First-principles data

1. Mo3Ta3V2(010) surface (Immm, No. 71), 9.0 Å film: HSE DOS near EF (about ±0.2 eV) 0.707 states/eV per atom
2. Rh5RuY6(010) surface (Cmmm, No. 65), 21.5 Å film: GGA-PBEsol DOS near EF (about ±0.2 eV) 0.554 states/eV per atom
3. CHfSiZr(110) surface (P4/mmm, No. 123), 5.0 Å film: r2SCAN+SOC DOS near EF (about ±0.2 eV) 0.203 states/eV per atom
4. NiSnY(10-10) surface (P-62m, No. 189), 18.7 Å film: r²SCAN DOS near EF (about ±0.2 eV) 0.533 states/eV per atom
5. VCoSi (P63mc), (11-20) surface, 7.7 Å film: GGA-PBEsol DOS near EF (about ±0.2 eV) 1.106 states/eV per atom
6. ScRhPtIn (I-4m2): r2SCAN+D3(BJ)-ATM DOS near EF (about ±0.2 eV) 0.275 states/eV per atom, mean Fermi speed 7.374 10⁵ m/s
7. ζ′-Au5Sn(10-10) surface, 4.4 Å film: r²SCAN (remark: doubtful) DOS near EF (about ±0.2 eV) 0.272 states/eV per atom
8. Pd2Si2Tm (I4/mmm, No. 139): r²SCAN DOS near EF (about ±0.2 eV) 1.787 states/eV per atom, spin polarization near EF -71.48 %, largest local spin magnetic moment μ_spin 1.560 Bohr magnetons
9. Nb2Rh (I4/mcm), (101) surface, 8.0 Å film: HISS DOS near EF (about ±0.2 eV) 0.837 states/eV per atom
10. Rh4Pd, (001) film, about 14 Å thick ({110} on the underlying cubic axes): r²SCAN DOS near EF (about ±0.2 eV) 1.629 states/eV per atom
11. MnRu5Al4 (P4/mmm), (110) surface, 4.2 Å film: PBEsol+SOC DOS near EF (about ±0.2 eV) 1.252 states/eV per atom, largest local spin magnetic moment μ_spin 2.784 Bohr magnetons, magnitude of the largest atomic orbital magnetic moment 0.036 Bohr magnetons
12. cubic dizirconium carbide(001) surface, 9.3 Å film: r2SCAN+SOC DOS near EF (about ±0.2 eV) 0.492 states/eV per atom
13. MgLaAu4Zn2 (R-3m), (10-10) surface, 5.1 Å film: r2SCAN+SOC DOS near EF (about ±0.2 eV) 0.534 states/eV per atom
14. MoPd2(0001) surface (R-3m, No. 166), 13.4 Å film: GGA-PBEsol DOS near EF (about ±0.2 eV) 1.084 states/eV per atom
15. Sc5CoAg4 (P4/mmm), (110) surface, 6.9 Å film: GGA-PBEsol DOS near EF (about ±0.2 eV) 1.021 states/eV per atom, largest local spin magnetic moment μ_spin 0.000 Bohr magnetons
16. Sc5GeS4, (110) film, about 12 Å thick ({210} on the underlying cubic axes), with In for the outermost Sc: GGA-PBEsol DOS near EF (about ±0.2 eV) 0.239 states/eV per atom
17. YAl (Pm-3m), (110) surface, 7.6 Å film: GGA-PBEsol DOS near EF (about ±0.2 eV) 1.095 states/eV per atom
18. AgC2GaV4(11-20) surface (P-6m2, No. 187), 5.8 Å film: r²SCAN DOS near EF (about ±0.2 eV) 0.685 states/eV per atom
19. Co8FeNi3(10-10) surface (P-31m, No. 162), 7.4 Å film: HSE (remark: doubtful: the run may have ended in a false, metastable or unconverged electronic or spin state) DOS near EF (about ±0.2 eV) 0.202 states/eV per atom, spin polarization near EF 14.80 %
20. Mn2PuSi2(100) surface (I4/mmm, No. 139), 3.8 Å film: GGA-PBEsol (remark: doubtful) DOS near EF (about ±0.2 eV) 1.082 states/eV per atom, spin polarization near EF 56.10 %
21. AuCu(100) surface (I41/amd, No. 141), 11.3 Å film: HSE (remark: doubtful) DOS near EF (about ±0.2 eV) 0.267 states/eV per atom
22. Rh5Pt (P4/mmm): GGA-PBEsol DOS near EF (about ±0.2 eV) 1.403 states/eV per atom
23. Rh2Y2Zn(100) surface (C2/c, No. 15), 9.5 Å film: vdW-DF3-opt2 DOS near EF (about ±0.2 eV) 0.641 states/eV per atom
24. AgRu5Y6(001) surface (Immm, No. 71), 7.2 Å film: GGA-PBEsol DOS near EF (about ±0.2 eV) 1.196 states/eV per atom
25. Co3Ru2, thin film exposing the (001) face, about 13 Å thick ({110} on the underlying cubic axes): vdW-DF-C09 DOS near EF (about ±0.2 eV) 1.495 states/eV per atom, spin polarization near EF -16.54 %, largest local spin magnetic moment μ_spin 1.334 Bohr magnetons
26. PdSe3Sn (P21/m, No. 11), 2D form, 1 layer: LDA (VWN) (remark: doubtful: the k-mesh, or the interpolation on it, may be too coarse) DOS near EF (about ±0.2 eV) 0.352 states/eV per atom
27. Ru2CuAl3 (Pmma), (100) surface, 10.4 Å film: HSE12s DOS near EF (about ±0.2 eV) 0.356 states/eV per atom
28. Al2Ru3W (P4/mmm, No. 123): r²SCAN DOS near EF (about ±0.2 eV) 0.502 states/eV per atom
29. V4ZnAlC2 (P-6m2), (11-20) surface, 5.8 Å film: DFT-LDA DOS near EF (about ±0.2 eV) 0.884 states/eV per atom
30. PtGeSb (P21/c), (010) surface, 9.7 Å film: HSE DOS near EF (about ±0.2 eV) 0.351 states/eV per atom
31. Sc5Si3(101) surface (I4/mcm, No. 140), 4.8 Å film: GGA-PBEsol DOS near EF (about ±0.2 eV) 1.301 states/eV per atom
32. RuNi (P3m1): r2SCAN+rVV10 DOS near EF (about ±0.2 eV) 1.173 states/eV per atom